## InAlPSb (#25), +0.75% biaxial strain in the (010) plane
HSE06 results
calculated electronic band gap: 0.84 eV

## wurtzite CdSe, +3% uniaxial strain along [0001]
optB88-vdW results
remark: without LO-TO splitting
highest Γ-point phonon frequency: 172 cm^-1